DFT results

formula; functional; result
Sc_W defect 1.5 Å below the W(100) surface; rev-vdW-DF2; "signed vertical distance of Sc above the clean slab's top atoms -1.30 Å; off-site relaxation distance of scandium 0.18 Å; r(Sc–nearest W) 2.77 Å; q_Bader(Sc) 1.24 e; maximum relaxation distance of any host atom 0.52 Å"
one scandium atom incorporated on the molybdenum sublattice of Mo3Si at 0.6 Å below the silicon-terminated (110) face; rev-vdW-DF2; "signed vertical distance of Sc above the clean slab's top atoms -0.22 Å; off-site relaxation distance of scandium 0.35 Å; r(Sc–nearest Si) 2.66 Å; r(Sc–nearest Mo) 2.79 Å; q_Bader(Sc) 1.38 e; maximum relaxation distance of any host atom 0.12 Å"